At the DFT-r2SCAN level, tetragonal lutetium titanium germanide (LuTiGe) (P4/nmm, tetragonal) shows a mean Bader charge on lutetium atoms of 1.47 e, a mean Bader charge on titanium atoms of 0.73 e and a mean Bader charge on germanium atoms of -2.20 e.
At the r2SCAN+rVV10 level, KGdSiTe4 (P21) shows a mean Bader charge on potassium atoms of 0.82 e, a mean Bader charge on gadolinium atoms of 1.76 e, a mean Bader charge on silicon atoms of 0.94 e and a mean Bader charge on tellurium atoms of -0.88 e.